First-principles data

optPBE-vdW predicts that PtPdCuSn (I-4m2, no. 119) has a mean density of states in a window of roughly ±0.4 eV centred on E_F of 0.392 states/eV per atom.
GAM gives lithium substituting for silver in Au3Ag (Cmmm, no. 65) (site fraction 1/8) a mean density of states in a window of roughly ±0.4 eV centred on E_F of 0.266 states/eV per atom.
r2SCAN gives neutral ruthenium on the silicon site in Hf2RuSi2 (P4/mbm, no. 127) (periodic cell with 30 atoms) a mean density of states in a window of roughly ±0.4 eV centred on E_F of 0.424 states/eV per atom.
HSE06 gives yttrium substituting for calcium in Ca2CuO3 (Immm, no. 71) (x_Y = 10%) a mean density of states in a window of roughly ±0.4 eV centred on E_F of 0.125 states/eV per atom.
r2SCAN predicts that a neutral missing copper atom in Mg2NiCu3 (R-3m, no. 166) (periodic cell with 24 atoms) has a mean density of states in a window of roughly ±0.4 eV centred on E_F of 0.411 states/eV per atom.
r2SCAN predicts that Nb4Mn4Ni4Al3Ga (P-43m, no. 215) has a mean density of states in a window of roughly ±0.4 eV centred on E_F of 0.733 states/eV per atom and an energy of mixing ΔE_mix (reference states: NbMnNiAl and NbMnNiGa, both in space group F-43m) of -0.197 meV atom⁻¹.
r2SCAN+SOC gives Sr2AgCu3P4 (P-4m2, no. 115) a mean density of states in a window of roughly ±0.4 eV centred on E_F of 0.339 states/eV per atom.
r2SCAN predicts that a neutral missing yttrium atom in YZrSe3 (P-1, no. 2) (periodic cell with 30 atoms) has a mean density of states in a window of roughly ±0.4 eV centred on E_F of 0.336 states/eV per atom.
PBEsol gives tungsten substituting for scandium (next to 3 As, 2 S and 1 Sb) in Sc6SbAs3S2 (P-1, no. 2) (site fraction 1/18) (remark: doubtful: this method may have relaxed the cell to another structure than the given one) a mean density of states in a window of roughly ±0.4 eV centred on E_F of 0.353 states/eV per atom.
PBEsol predicts that a neutral C interstitial in AgGa7 (Fm-3m) (32-atom cell) has a mean density of states in a window of roughly ±0.4 eV centred on E_F of 0.392 states/eV per atom.
PBEsol gives AgNi3In (C2/m, no. 12) a mean density of states in a window of roughly ±0.4 eV centred on E_F of 1.042 states/eV per atom and a largest single-site spin moment (m_max) of 0.000 μ_B.
r2SCAN+D3(BJ) gives niobium substituting for titanium in TiMoS4 (P-6m2, no. 187) (x_Nb = 11.1%) a mean density of states in a window of roughly ±0.4 eV centred on E_F of 0.270 states/eV per atom.
AM05 predicts that sulfur substituting for nitrogen (next to 6 Ta) in Ta2Nb4C3N3 (P-3m1, no. 164) (site fraction 1/12) has a mean density of states in a window of roughly ±0.4 eV centred on E_F of 0.330 states/eV per atom.
r2SCAN gives Ru2Ge3 (I4/mmm, no. 139) a mean density of states in a window of roughly ±0.4 eV centred on E_F of 0.446 states/eV per atom, a degree of spin polarisation around E_F of 17.19 % and a largest single-site spin moment (m_max) of 0.647 μ_B.
r2SCAN gives Ag2PdSn (P-6m2) a mean density of states in a window of roughly ±0.4 eV centred on E_F of 0.452 states/eV per atom.
r2SCAN+SOC predicts that Ag4GeSb3Te8 (R-3m) has a mean density of states in a window of roughly ±0.4 eV centred on E_F of 0.275 states/eV per atom.
HSEsol predicts that O substituting for C in Ta2Mo2CN (P-3m1) (1 in 4) has a mean density of states in a window of roughly ±0.4 eV centred on E_F of 0.469 states/eV per atom.
MVS predicts that indium substituting for bismuth in NiBiTe (P3m1, no. 156) (site fraction 1/9) has a mean density of states in a window of roughly ±0.4 eV centred on E_F of 0.440 states/eV per atom.
PBEsol predicts that a neutral missing silicon atom in MoIrSi (Pnma, no. 62) (periodic cell with 24 atoms) has a mean density of states in a window of roughly ±0.4 eV centred on E_F of 0.686 states/eV per atom.
HSE06 predicts that Ti3Pt4Si4 (C2/m, no. 12) has a mean density of states in a window of roughly ±0.4 eV centred on E_F of 0.280 states/eV per atom.
PBEsol predicts that W substituting for Mo in Nb2MoCu (P4/mmm) (1 in 8) has a mean density of states in a window of roughly ±0.4 eV centred on E_F of 0.750 states/eV per atom.
LDA predicts that Zn substituting for Si in B20 NiSi (P213) (1 in 16) (remark: doubtful: the average over energy may be far from the value at the Fermi level itself, and can even change the other way) has a mean density of states in a window of roughly ±0.4 eV centred on E_F of 0.334 states/eV per atom.
optB88-vdW gives Ta5Tl3 (Cmmm) a mean density of states in a window of roughly ±0.4 eV centred on E_F of 0.578 states/eV per atom.
r2SCAN predicts that neutral interstitial carbon in Ca2Ni4ZnP3 (P-4m2, no. 115) (periodic cell with 30 atoms) has a mean density of states in a window of roughly ±0.4 eV centred on E_F of 0.440 states/eV per atom.